Relaxed structures from a DFT study of interstitial Be at the Lomer edge dislocation in Si (Fd-3m)

They can include metastable forms and reference structures, such as a clean host or a free molecule. Learned potentials proposed many of the starting structures, and made any amorphous part.

The defect in the dipole's cell (BeSi560), relaxed in r2SCAN:
561
Lattice="19.118 -19.3038 -1.9265 19.1181 19.3038 1.9234 0 0 15.3992" pbc="T T T"
Si 19.193 -17.25 -0.002
Si 21.212 -15.867 -0.002
Si 17.383 -15.842 -0.003
Si 15.894 -11.679 -0.002
Si 19.628 -11.74 -0.002
Si 23.47 -11.735 -0.002
Si 12.124 -11.555 -0.003
Si 25.451 -10.372 -0.002
Si 10.191 -10.292 0.004
Si 14.049 -10.292 -0.002
Si 17.785 -10.317 -0.001
Si 21.553 -10.347 -0.002
Si 8.275 -6.468 -0.001
Si 12.119 -6.468 -0.001
Si 15.833 -6.306 -0.001
Si 19.543 -6.187 0.001
Si 23.403 -6.168 -0.001
Si 27.357 -6.049 -0.005
Si 31.278 -6.049 -0.007
Si 10.197 -5.236 -0.001
Si 6.491 -5.019 -0.001
Si 13.904 -5.019 -0.001
Si 17.588 -4.812 -0.001
Si 21.409 -4.794 0.002
Si 25.3 -4.748 -0.004
Si 33.332 -4.741 -0.004
Si 29.321 -4.591 -0.009
Si 9.008 -1.242 -0.001
Si 11.391 -1.242 -0.001
Si 5.412 -0.764 0
Si 14.986 -0.763 -0.002
Si 1.539 -0.709 0
Si 18.857 -0.709 -0.001
Si 22.719 -0.673 0.003
Si 35.901 -0.668 -0.003
Si 26.652 -0.579 0.004
Si 31.959 -0.548 -0.003
Si 18.845 -18.593 1.923
Si 17.577 -14.487 1.923
Si 21.393 -14.497 1.923
Si 19.53 -13.107 1.923
Si 23.396 -13.138 1.922
Si 15.825 -12.992 1.923
Si 10.195 -9.005 1.924
Si 14.051 -9.008 1.923
Si 17.787 -8.98 1.923
Si 21.555 -8.955 1.923
Si 25.452 -8.937 1.923
Si 29.314 -8.932 1.922
Si 8.261 -7.743 1.924
Si 12.129 -7.743 1.924
Si 15.897 -7.62 1.924
Si 19.634 -7.559 1.923
Si 23.476 -7.571 1.923
Si 27.381 -7.49 1.922
Si 10.199 -3.99 1.924
Si 6.587 -3.718 1.924
Si 13.814 -3.717 1.924
Si 17.403 -3.455 1.924
Si 21.235 -3.422 1.931
Si 25.179 -3.353 1.921
Si 33.462 -3.344 1.923
Si 29.327 -3.13 1.91
Si 8.51 -2.475 1.924
Si 11.889 -2.476 1.924
Si 4.987 -2.097 1.925
Si 15.415 -2.096 1.923
Si 19.216 -2.049 1.926
Si 23.098 -2.022 1.922
Si 35.566 -2.021 1.921
Si 27.097 -1.938 1.915
Si 31.564 -1.9 1.919
Si 7.941 1.895 1.924
Si 12.453 1.895 1.924
Si 3.936 2.021 1.924
Si 16.449 2.025 1.923
Si 20.288 2.059 1.92
Si 24.033 2.125 1.894
Si 34.512 2.099 1.92
Si 27.614 2.458 1.905
Si 30.987 2.483 1.913
Si 10.197 3.109 1.924
Si 6.044 3.342 1.924
Si 14.346 3.344 1.923
Si 18.286 3.443 1.922
Si 22.078 3.483 1.905
Si 25.668 3.732 1.85
Si 32.916 3.725 1.919
Si 29.293 3.994 1.931
Si 8.259 7.48 1.924
Si 12.13 7.48 1.924
Si 16.032 7.572 1.923
Si 19.865 7.573 1.922
Si 23.61 7.621 1.928
Si 27.371 7.751 1.927
Si 10.196 8.923 1.923
Si 14.055 8.934 1.923
Si 17.945 8.964 1.923
Si 21.717 8.984 1.927
Si 25.448 9.014 1.925
Si 23.681 12.998 1.922
Si 16.107 13.139 1.923
Si 19.974 13.111 1.923
Si 18.109 14.499 1.923
Si 21.926 14.49 1.923
Si 19.193 -17.25 3.848
Si 21.212 -15.868 3.848
Si 17.383 -15.842 3.848
Si 15.893 -11.679 3.848
Si 19.628 -11.74 3.848
Si 23.47 -11.735 3.847
Si 25.452 -10.372 3.847
Si 10.191 -10.292 3.844
Si 14.05 -10.292 3.849
Si 17.785 -10.317 3.848
Si 21.553 -10.347 3.847
Si 8.275 -6.468 3.849
Si 12.119 -6.468 3.849
Si 15.832 -6.307 3.849
Si 19.54 -6.19 3.848
Si 23.405 -6.169 3.847
Si 27.356 -6.046 3.847
Si 31.275 -6.042 3.847
Si 10.197 -5.236 3.849
Si 6.491 -5.019 3.849
Si 13.904 -5.02 3.849
Si 17.587 -4.813 3.848
Si 21.407 -4.802 3.848
Si 25.301 -4.746 3.847
Si 33.333 -4.741 3.847
Si 29.317 -4.579 3.847
Si 9.01 -1.241 3.848
Si 11.393 -1.241 3.849
Si 5.412 -0.764 3.849
Si 14.994 -0.761 3.848
Si 1.538 -0.709 3.849
Si 18.87 -0.702 3.848
Si 22.746 -0.659 3.848
Si 35.9 -0.668 3.846
Si 26.677 -0.641 3.848
Si 31.955 -0.552 3.847
Si 7.548 0.545 3.849
Si 12.853 0.547 3.849
Si 3.603 0.668 3.849
Si 16.801 0.677 3.848
Si 20.672 0.737 3.848
Si 24.565 0.798 3.848
Si 34.091 0.766 3.846
Si 28.123 1.179 3.847
Si 30.521 1.26 3.848
Be 26.052 2.54 3.846
Si 10.195 4.571 3.849
Si 6.17 4.739 3.849
Si 14.217 4.741 3.849
Si 18.102 4.809 3.848
Si 21.889 4.811 3.848
Si 25.604 5.011 3.847
Si 33.015 5.022 3.847
Si 29.317 5.243 3.847
Si 8.234 6.033 3.849
Si 12.157 6.035 3.849
Si 16.105 6.173 3.848
Si 19.955 6.211 3.848
Si 23.649 6.289 3.847
Si 27.394 6.464 3.848
Si 31.239 6.478 3.847
Si 21.72 10.325 3.848
Si 25.453 10.301 3.848
Si 14.056 10.368 3.849
Si 17.948 10.353 3.848
Si 16.031 11.738 3.848
Si 19.873 11.745 3.848
Si 23.609 11.687 3.847
Si 12.132 11.816 3.848
Si 22.118 15.846 3.848
Si 18.291 15.869 3.848
Si 20.307 17.252 3.848
Si 12.124 -11.555 3.851
Si 18.846 -18.594 5.773
Si 17.577 -14.486 5.773
Si 21.394 -14.497 5.772
Si 19.53 -13.108 5.772
Si 23.396 -13.137 5.772
Si 15.825 -12.991 5.774
Si 10.192 -9.011 5.771
Si 14.051 -9.008 5.774
Si 17.787 -8.981 5.773
Si 21.555 -8.955 5.772
Si 25.452 -8.937 5.772
Si 29.314 -8.932 5.773
Si 8.261 -7.746 5.773
Si 12.126 -7.747 5.771
Si 15.896 -7.62 5.773
Si 19.634 -7.559 5.772
Si 23.476 -7.571 5.772
Si 27.381 -7.49 5.772
Si 10.199 -3.99 5.774
Si 6.587 -3.718 5.774
Si 13.815 -3.717 5.773
Si 17.403 -3.456 5.772
Si 21.236 -3.422 5.765
Si 25.18 -3.354 5.774
Si 33.462 -3.343 5.772
Si 29.327 -3.131 5.785
Si 8.51 -2.475 5.773
Si 11.889 -2.476 5.774
Si 4.987 -2.097 5.774
Si 15.415 -2.096 5.773
Si 19.216 -2.05 5.771
Si 23.099 -2.023 5.774
Si 35.566 -2.021 5.772
Si 27.097 -1.939 5.78
Si 31.564 -1.9 5.774
Si 7.941 1.895 5.774
Si 12.453 1.895 5.774
Si 3.936 2.021 5.774
Si 16.449 2.025 5.774
Si 20.287 2.06 5.776
Si 24.033 2.124 5.803
Si 34.512 2.098 5.772
Si 27.615 2.457 5.789
Si 30.988 2.483 5.783
Si 10.197 3.109 5.774
Si 6.044 3.342 5.774
Si 14.346 3.344 5.774
Si 18.285 3.444 5.775
Si 22.078 3.483 5.791
Si 25.669 3.732 5.844
Si 32.916 3.725 5.774
Si 29.293 3.993 5.763
Si 8.259 7.48 5.774
Si 12.13 7.48 5.774
Si 16.032 7.571 5.774
Si 19.865 7.573 5.774
Si 23.61 7.621 5.767
Si 27.371 7.751 5.768
Si 10.196 8.923 5.774
Si 14.055 8.934 5.774
Si 17.945 8.964 5.774
Si 21.717 8.984 5.768
Si 25.448 9.014 5.77
Si 23.681 12.998 5.773
Si 16.108 13.138 5.774
Si 19.974 13.111 5.773
Si 18.109 14.499 5.773
Si 21.926 14.49 5.773
Si 19.196 -17.25 7.698
Si 21.214 -15.868 7.697
Si 17.387 -15.842 7.698
Si 15.893 -11.679 7.699
Si 19.628 -11.74 7.697
Si 23.47 -11.735 7.697
Si 12.121 -11.56 7.697
Si 25.451 -10.372 7.697
Si 10.195 -10.287 7.7
Si 14.047 -10.296 7.697
Si 17.784 -10.317 7.698
Si 21.553 -10.347 7.697
Si 8.274 -6.47 7.698
Si 12.119 -6.47 7.696
Si 15.832 -6.306 7.698
Si 19.543 -6.187 7.694
Si 23.403 -6.168 7.696
Si 27.357 -6.049 7.7
Si 31.278 -6.049 7.702
Si 10.197 -5.237 7.698
Si 6.492 -5.02 7.698
Si 13.903 -5.02 7.697
Si 17.588 -4.812 7.697
Si 21.409 -4.794 7.693
Si 25.3 -4.748 7.699
Si 33.332 -4.74 7.698
Si 29.321 -4.591 7.704
Si 9.008 -1.243 7.698
Si 11.391 -1.243 7.699
Si 5.412 -0.764 7.699
Si 14.986 -0.763 7.698
Si 1.539 -0.709 7.699
Si 18.858 -0.709 7.697
Si 22.719 -0.674 7.693
Si 35.901 -0.668 7.697
Si 26.653 -0.579 7.691
Si 31.959 -0.549 7.697
Si 7.548 0.545 7.699
Si 12.85 0.546 7.698
Si 3.603 0.668 7.699
Si 16.792 0.674 7.699
Si 20.662 0.719 7.697
Si 24.521 0.767 7.699
Si 34.093 0.765 7.697
Si 28.112 1.205 7.715
Si 30.495 1.236 7.7
Si 10.195 4.571 7.699
Si 6.17 4.739 7.699
Si 14.217 4.742 7.699
Si 18.103 4.812 7.7
Si 21.896 4.832 7.71
Si 33.014 5.025 7.699
Si 29.301 5.231 7.698
Si 8.233 6.033 7.699
Si 12.156 6.035 7.699
Si 16.106 6.173 7.7
Si 19.954 6.217 7.705
Si 23.649 6.323 7.7
Si 27.399 6.491 7.701
Si 31.226 6.467 7.694
Si 21.722 10.321 7.695
Si 25.453 10.297 7.697
Si 14.055 10.368 7.699
Si 17.949 10.353 7.7
Si 16.032 11.738 7.699
Si 19.876 11.742 7.697
Si 23.61 11.684 7.697
Si 12.132 11.816 7.699
Si 22.118 15.846 7.698
Si 18.291 15.869 7.698
Si 20.307 17.252 7.698
Si 25.599 5.072 7.75
Si 18.847 -18.594 9.623
Si 17.578 -14.486 9.622
Si 21.394 -14.497 9.622
Si 19.531 -13.107 9.622
Si 23.396 -13.138 9.622
Si 15.824 -12.994 9.623
Si 10.196 -9.004 9.623
Si 14.05 -9.011 9.623
Si 17.788 -8.978 9.622
Si 21.555 -8.956 9.622
Si 25.451 -8.937 9.622
Si 29.314 -8.932 9.624
Si 8.261 -7.743 9.624
Si 12.13 -7.742 9.623
Si 15.895 -7.622 9.622
Si 19.636 -7.556 9.621
Si 23.474 -7.571 9.621
Si 27.38 -7.491 9.624
Si 10.197 -3.992 9.623
Si 6.586 -3.719 9.623
Si 13.811 -3.72 9.623
Si 17.397 -3.457 9.622
Si 21.223 -3.431 9.622
Si 25.164 -3.349 9.622
Si 33.459 -3.342 9.622
Si 29.312 -3.12 9.622
Si 8.509 -2.476 9.623
Si 11.887 -2.478 9.624
Si 4.987 -2.098 9.624
Si 15.41 -2.098 9.623
Si 19.208 -2.051 9.623
Si 23.07 -2.022 9.621
Si 35.566 -2.022 9.622
Si 27.062 -1.909 9.626
Si 31.561 -1.898 9.623
Si 7.941 1.895 9.624
Si 12.453 1.895 9.623
Si 3.938 2.021 9.624
Si 16.448 2.025 9.623
Si 20.296 2.057 9.622
Si 24.083 2.101 9.615
Si 34.519 2.099 9.622
Si 27.616 2.471 9.624
Si 30.994 2.475 9.623
Si 10.197 3.109 9.623
Si 6.045 3.341 9.623
Si 14.346 3.344 9.624
Si 18.288 3.441 9.623
Si 22.103 3.464 9.623
Si 25.692 3.709 9.632
Si 32.919 3.719 9.621
Si 29.303 3.986 9.623
Si 8.259 7.48 9.624
Si 12.13 7.481 9.624
Si 16.031 7.573 9.625
Si 19.863 7.577 9.629
Si 23.603 7.632 9.629
Si 27.378 7.758 9.631
Si 10.196 8.923 9.624
Si 14.054 8.935 9.625
Si 17.943 8.967 9.627
Si 21.713 8.991 9.625
Si 25.45 9.015 9.623
Si 23.681 12.998 9.621
Si 16.106 13.14 9.623
Si 19.975 13.111 9.621
Si 18.109 14.498 9.622
Si 21.926 14.49 9.622
Si 19.196 -17.25 11.548
Si 21.214 -15.868 11.547
Si 17.387 -15.842 11.547
Si 15.894 -11.677 11.547
Si 19.628 -11.739 11.547
Si 23.47 -11.735 11.547
Si 12.121 -11.559 11.549
Si 25.451 -10.373 11.547
Si 10.195 -10.286 11.546
Si 14.047 -10.295 11.549
Si 17.786 -10.315 11.547
Si 21.553 -10.346 11.547
Si 8.274 -6.47 11.55
Si 12.118 -6.47 11.55
Si 15.831 -6.308 11.547
Si 19.539 -6.19 11.547
Si 23.4 -6.17 11.547
Si 27.352 -6.044 11.547
Si 31.273 -6.042 11.547
Si 10.196 -5.237 11.549
Si 6.491 -5.02 11.549
Si 13.902 -5.021 11.549
Si 17.585 -4.813 11.547
Si 21.404 -4.801 11.548
Si 25.293 -4.746 11.547
Si 33.331 -4.739 11.548
Si 29.313 -4.581 11.547
Si 9.007 -1.243 11.548
Si 11.39 -1.243 11.548
Si 5.412 -0.765 11.549
Si 14.986 -0.763 11.547
Si 1.539 -0.709 11.549
Si 18.853 -0.708 11.548
Si 22.722 -0.67 11.547
Si 35.901 -0.668 11.546
Si 26.655 -0.557 11.547
Si 31.958 -0.547 11.547
Si 7.548 0.545 11.549
Si 12.849 0.546 11.548
Si 3.603 0.668 11.549
Si 16.791 0.675 11.547
Si 20.659 0.717 11.547
Si 24.526 0.77 11.548
Si 34.093 0.765 11.546
Si 28.115 1.231 11.547
Si 30.497 1.24 11.547
Si 10.196 4.57 11.548
Si 6.171 4.739 11.548
Si 14.218 4.741 11.548
Si 18.105 4.81 11.547
Si 21.911 4.819 11.548
Si 25.6 5.028 11.547
Si 33.013 5.022 11.547
Si 29.307 5.236 11.547
Si 8.234 6.033 11.549
Si 12.157 6.035 11.548
Si 16.107 6.171 11.548
Si 19.963 6.204 11.548
Si 23.667 6.308 11.547
Si 27.387 6.471 11.547
Si 31.229 6.469 11.547
Si 21.718 10.329 11.547
Si 25.453 10.301 11.547
Si 17.945 10.36 11.548
Si 16.028 11.742 11.549
Si 19.872 11.748 11.548
Si 23.609 11.687 11.547
Si 22.117 15.845 11.548
Si 18.29 15.868 11.548
Si 20.307 17.251 11.548
Si 14.056 10.366 11.551
Si 12.134 11.813 11.552
Si 18.846 -18.594 13.473
Si 17.577 -14.486 13.472
Si 21.394 -14.497 13.472
Si 19.53 -13.107 13.472
Si 23.396 -13.137 13.472
Si 15.826 -12.991 13.472
Si 10.192 -9.011 13.475
Si 14.051 -9.007 13.473
Si 17.788 -8.979 13.474
Si 21.555 -8.956 13.472
Si 25.451 -8.938 13.472
Si 29.314 -8.933 13.47
Si 8.261 -7.746 13.475
Si 12.126 -7.746 13.475
Si 15.897 -7.62 13.473
Si 19.635 -7.557 13.474
Si 23.474 -7.571 13.473
Si 27.381 -7.491 13.471
Si 10.198 -3.99 13.473
Si 6.586 -3.718 13.474
Si 13.812 -3.718 13.473
Si 17.397 -3.457 13.472
Si 21.223 -3.43 13.473
Si 25.164 -3.349 13.472
Si 33.459 -3.341 13.472
Si 29.312 -3.119 13.472
Si 8.509 -2.475 13.473
Si 11.887 -2.477 13.474
Si 4.987 -2.097 13.474
Si 15.411 -2.096 13.473
Si 19.208 -2.051 13.472
Si 23.07 -2.021 13.474
Si 35.565 -2.021 13.471
Si 27.062 -1.909 13.469
Si 31.561 -1.897 13.471
Si 7.941 1.895 13.473
Si 12.452 1.895 13.473
Si 3.938 2.021 13.474
Si 16.448 2.025 13.473
Si 20.296 2.058 13.472
Si 24.083 2.101 13.48
Si 34.519 2.099 13.47
Si 27.616 2.471 13.47
Si 30.994 2.475 13.472
Si 10.197 3.109 13.473
Si 6.045 3.341 13.473
Si 14.346 3.344 13.473
Si 18.287 3.441 13.472
Si 22.103 3.464 13.473
Si 25.691 3.709 13.461
Si 32.919 3.719 13.472
Si 29.303 3.986 13.471
Si 8.259 7.48 13.473
Si 12.131 7.479 13.473
Si 16.033 7.571 13.472
Si 19.863 7.577 13.466
Si 23.604 7.632 13.465
Si 27.378 7.759 13.464
Si 10.197 8.921 13.473
Si 14.057 8.93 13.473
Si 17.943 8.967 13.469
Si 21.713 8.991 13.47
Si 25.45 9.015 13.471
Si 23.68 12.998 13.473
Si 16.105 13.141 13.474
Si 19.974 13.111 13.474
Si 18.109 14.499 13.474
Si 21.926 14.49 13.473
Si 25.599 5.073 15.343
Si 7.548 0.545 15.398
Si 12.85 0.546 15.398
Si 3.603 0.668 15.399
Si 16.792 0.675 15.397
Si 20.661 0.719 15.397
Si 24.521 0.768 15.396
Si 34.093 0.766 15.394
Si 28.111 1.205 15.379
Si 30.495 1.236 15.395
Si 10.196 4.571 15.398
Si 6.17 4.739 15.398
Si 14.218 4.741 15.398
Si 18.103 4.812 15.396
Si 21.896 4.832 15.385
Si 33.015 5.025 15.394
Si 29.301 5.232 15.396
Si 8.233 6.033 15.398
Si 12.157 6.035 15.398
Si 16.106 6.172 15.397
Si 19.954 6.217 15.39
Si 23.649 6.323 15.394
Si 27.399 6.491 15.393
Si 31.226 6.467 15.399
Si 21.722 10.321 15.399
Si 25.453 10.297 15.397
Si 14.057 10.365 15.395
Si 17.949 10.353 15.397
Si 16.031 11.738 15.397
Si 19.876 11.742 15.399
Si 23.61 11.684 15.398
Si 12.134 11.812 15.395
Si 22.117 15.846 15.398
Si 18.289 15.87 15.398
Si 20.307 17.252 15.397
